| Compound | Symmetry | System | Theory | Result |
|---|---|---|---|---|
| MoNi2Ga intermetallic | P4/mmm | at the lattice parameters of MoNi2Al | r²SCAN | average nearest-neighbor distance ⟨dNN⟩ 2.509 Å; average distance from the Ga site to its 12 nearest neighbors 2.537 Å |
| GeSe | R-3m | +2.4% shear, axes [1-100] and [11-20] | r2SCAN+rVV10 | average nearest-neighbor distance ⟨dNN⟩ 2.530 Å; shortest Se nearest-neighbour distance 2.530 Å; longest Se bond length in the first coordination shell 2.567 Å |
| GaAl2P3 (gallium aluminum phosphide) | Immm | at the lattice parameters of GaAl2As3 | r²SCAN | average nearest-neighbor distance ⟨dNN⟩ 2.605 Å; average distance from the P site to its 6 nearest neighbors 2.646 Å |
| Zr2GaSb3 (zirconium gallium antimonide) | P-4m2 | +1.2% shear, axes [100] and [001] | r²SCAN | average nearest-neighbor distance ⟨dNN⟩ 2.913 Å; shortest Sb nearest-neighbour distance 2.779 Å; longest Sb bond length in the first coordination shell 3.476 Å |
| 3R-WS2 | R3m | +2.4% shear, axes [11-20] and [1-100] | HSE06+D3 | average nearest-neighbor distance ⟨dNN⟩ 2.381 Å; shortest S nearest-neighbour distance 2.381 Å; longest S bond length in the first coordination shell 2.401 Å |
| ScSbO3 | R3m | at the lattice parameters of InSbO3 | r²SCAN | average nearest-neighbor distance ⟨dNN⟩ 2.020 Å; average distance from the Sc site to its 6 nearest neighbors 2.193 Å |
| hexagonal MoP | - | +2% (11-20) biaxial strain, out-of-plane dimension fixed | r²SCAN | average nearest-neighbor distance ⟨dNN⟩ 2.484 Å; shortest P nearest-neighbour distance 2.484 Å; longest P bond length in the first coordination shell 2.496 Å |
| Hg2Ag3 intermetallic | C2/m | at the lattice parameters of Au2Ag3 | r²SCAN | average nearest-neighbor distance ⟨dNN⟩ 2.851 Å; average distance from the Hg site to its 12 nearest neighbors 2.913 Å |
| In2Al2P3As | R3m | at the lattice parameters of In2Ga2P3As | r²SCAN | average nearest-neighbor distance ⟨dNN⟩ 2.443 Å; average distance from the Al site to its 4 nearest neighbors 2.424 Å |
| LuMo5 | P4/mmm | +1% uniaxial strain along [100], other dimensions held | r²SCAN | average nearest-neighbor distance ⟨dNN⟩ 2.755 Å; shortest Mo nearest-neighbour distance 2.691 Å; longest Mo bond length in the first coordination shell 3.212 Å |
| MgHf3N4 (magnesium hafnium nitride) | Pm-3m | +3.6% shear, axes [001] and [110] | r²SCAN | average nearest-neighbor distance ⟨dNN⟩ 2.243 Å; shortest N nearest-neighbour distance 2.243 Å; longest N bond length in the first coordination shell 2.243 Å |
| K2LiAs | R3m | on the lattice of K2LiSb | GGA-PBEsol | average nearest-neighbor distance ⟨dNN⟩ 3.208 Å; average distance from the As site to its 3 nearest neighbors 2.987 Å |
| V2Ta3 intermetallic | R-3m | at the lattice parameters of V2Mo3 | r²SCAN | average nearest-neighbor distance ⟨dNN⟩ 2.615 Å; average distance from the Ta site to its 8 nearest neighbors 2.693 Å |
| FeAlGe (iron aluminum germanide) | P4/nmm | +2.25% shear, axes [110] and [001] | r²SCAN | average nearest-neighbor distance ⟨dNN⟩ 2.434 Å; shortest Fe nearest-neighbour distance 2.419 Å; longest Fe bond length in the first coordination shell 2.796 Å |
| NiAu4In | P4/mmm | on the lattice of NiAu4Ag | r²SCAN | average nearest-neighbor distance ⟨dNN⟩ 2.756 Å; average distance from the In site to its 12 nearest neighbors 2.930 Å |
| Sc4SnO8 (scandium tin oxide) | C2/m | at the lattice parameters of Ga4SnO8 | r²SCAN | average nearest-neighbor distance ⟨dNN⟩ 1.987 Å; mean first-shell distance at the Sc site 2.063 Å |
| SnSiC | Imm2 | on the lattice of GeSiC | r²SCAN | average nearest-neighbor distance ⟨dNN⟩ 2.026 Å; mean first-shell distance at the Sn site 2.075 Å |
| D03 Fe3Ga | Fm-3m | +6.75% shear strain between [001] and [110] | r²SCAN | average nearest-neighbor distance ⟨dNN⟩ 2.426 Å; shortest Fe nearest-neighbour distance 2.424 Å; longest Fe bond length in the first coordination shell 2.596 Å |
| Pb2SiGe3 | Cm | on the lattice of Sn2SiGe3 | r²SCAN | average nearest-neighbor distance ⟨dNN⟩ 2.462 Å; average distance from the Pb site to its 4 nearest neighbors 2.715 Å |
| SnCd3Se2Te2 | R3m | on the lattice of SnGe3Se2Te2 | r2SCAN+rVV10 | average nearest-neighbor distance ⟨dNN⟩ 2.935 Å; mean first-shell distance at the Cd site 2.938 Å |
| rock-salt HfC | Fm-3m | +3% (111) biaxial strain, out-of-plane dimension fixed | r²SCAN | average nearest-neighbor distance ⟨dNN⟩ 2.367 Å; shortest C nearest-neighbour distance 2.367 Å; longest C bond length in the first coordination shell 2.367 Å |
| SrCu2SiS4 | I-42m | +3.6% (001) biaxial strain, out-of-plane dimension fixed | r²SCAN | average nearest-neighbor distance ⟨dNN⟩ 2.346 Å; shortest S nearest-neighbour distance 2.153 Å; longest S bond length in the first coordination shell 2.463 Å |
| CdZnSSe | R3m | uniaxially strained by -4.5% along [0001], zero transverse strain | r²SCAN | average nearest-neighbor distance ⟨dNN⟩ 2.418 Å; shortest Se nearest-neighbour distance 2.395 Å; longest Se bond length in the first coordination shell 2.556 Å |
| ordered In0.8Ga0.2As | I-4 | at the lattice parameters of In4GaP5 | r²SCAN | average nearest-neighbor distance ⟨dNN⟩ 2.464 Å; average distance from the As site to its 4 nearest neighbors 2.519 Å |
| Cu3Zn2Al intermetallic | Cmmm | at the lattice parameters of Au3Zn2Al | r²SCAN | average nearest-neighbor distance ⟨dNN⟩ 2.716 Å; mean first-shell distance at the Cu site 2.815 Å |
| SnSe2 | I-42d | on the lattice of GeSe2 | r²SCAN | average nearest-neighbor distance ⟨dNN⟩ 2.523 Å; average distance from the Sn site to its 4 nearest neighbors 2.523 Å |
| ordered Hf0.5Zr0.5O2 | P-4m2 | +1.5% shear, axes [001] and [110] | r²SCAN | average nearest-neighbor distance ⟨dNN⟩ 2.062 Å; shortest Zr nearest-neighbour distance 2.069 Å; longest Zr bond length in the first coordination shell 2.071 Å |
| 4H-ZnS | - | uniaxially strained by +2% along [11-20], zero transverse strain | r²SCAN | average nearest-neighbor distance ⟨dNN⟩ 2.345 Å; shortest Zn nearest-neighbour distance 2.344 Å; longest Zn bond length in the first coordination shell 2.354 Å |
| Mg6AlGa | P4/mmm | on the lattice of Mg6AlSn | r²SCAN | average nearest-neighbor distance ⟨dNN⟩ 3.106 Å; average distance from the Ga site to its 12 nearest neighbors 3.107 Å |
| Pb4Bi2O (lead bismuth oxide) | I4/mmm | at the lattice parameters of Ca4Bi2O | r²SCAN | average nearest-neighbor distance ⟨dNN⟩ 2.700 Å; mean first-shell distance at the Pb site 2.498 Å |
| Zr4N3 (zirconium nitride) | Cmmm | at the lattice parameters of Ti4N3 | r²SCAN | average nearest-neighbor distance ⟨dNN⟩ 2.107 Å; mean first-shell distance at the Zr site 2.111 Å |
| Hf3VP4 | P3m1 | on the lattice of Hf3TiP4 | r²SCAN | average nearest-neighbor distance ⟨dNN⟩ 2.547 Å; average distance from the V site to its 6 nearest neighbors 2.496 Å |